DFT results

Formula; Symmetry; Theory; Remark; Result
Ag3ZrF7; No. 8; DFT (PBEsol); doubtful; harmonic mean of the directional hole effective masses 5.859 m_0
Li2AgBiBr6; No. 146; PBEsol+D3(BJ); -; harmonic mean of the directional hole effective masses 1.506 m_0
ordered Al0.5In0.5As0.25Sb0.75; No. 5; DFT (LDA); -; "harmonic mean of the directional hole effective masses 0.092 m_0; Γ-point frequency of the computational cell's topmost phonon branch 333.4 cm-1; energy of mixing ΔE_mix (reference states: In4AsSb3 and Al4AsSb3, both in space group I-42m) 0.755 meV/atom"
AgSc2AsSe2; I-4m2; r2SCAN+SOC; -; harmonic mean of the directional hole effective masses 1.010 m_0
Mg2ZnSeTe2; I-4m2; LAK; -; harmonic mean of the directional hole effective masses 0.435 m_0
Li2AuBr; Fm-3m; DFT (r2SCAN); -; "harmonic mean of the directional hole effective masses 0.210 m_0; second-order elastic constant C11 82.43 GPa; second-order elastic constant C12 2.91 GPa; second-order elastic constant C44 -4.63 GPa"
Lu3InC2F4; Cm; DFT (r2SCAN); doubtful; harmonic mean of the directional hole effective masses 0.710 m_0
Na2SnZrSeS3; No. 6; hybrid DFT (HSE06); -; "harmonic mean of the directional hole effective masses 0.323 m_0; energy of mixing ΔE_mix (reference states: Na2SnZrSe4 and Na2SnZrS4, both in space group P2/m) 4.965 meV/atom"